Computed values

[rev-vdW-DF2] hexagonal SrAlSi (P-6m2, no. 187): volumetric mass density = 3.23 g/cm^3, energy above the lowest-energy combination of other phases = -36 meV per atom, DOS(EF) = 0.41 per eV per atom
[r²SCAN+rVV10] Si3B2O9 (C2): volumetric mass density = 2.58 g/cm^3, E_coh = 6.63 eV/atom
[r²SCAN+rVV10] AgGaTeSe (Cc): volumetric mass density = 5.86 g/cm^3, energy above the lowest-energy combination of other phases = 12 meV per atom, E_coh = 3.25 eV/atom
[DFT-r2SCAN] cubic Ca₂NiHg (Fm-3m, no. 225): volumetric mass density = 6.09 g/cm^3, energy above the lowest-energy combination of other phases = 189 meV per atom, E_coh = 2.50 eV/atom, DOS(EF) = 0.70 per eV per atom
[r²SCAN+rVV10] monoclinic CsVOF₄ (cesium oxotetrafluorovanadate(V)) (P2₁/c, no. 14): volumetric mass density = 3.93 g/cm^3, energy above the lowest-energy combination of other phases = -70 meV per atom, E_coh = 4.84 eV/atom
[DFT-r2SCAN] orthorhombic CaPbO₃ (calcium metaplumbate) (Ima2, no. 46): volumetric mass density = 7.03 g/cm^3, E_coh = 4.59 eV/atom
[DFT-r2SCAN] hexagonal Sr₂CuZn₂P₃ (P6₃/mmc, no. 194): volumetric mass density = 4.67 g/cm^3, energy above the lowest-energy combination of other phases = -2 meV per atom, E_coh = 3.46 eV/atom
[DFT-r2SCAN] orthorhombic Sr₂NbO₃N (Cmc2₁, no. 36): volumetric mass density = 5.27 g/cm^3, energy above the lowest-energy combination of other phases = -23 meV per atom, E_coh = 6.03 eV/atom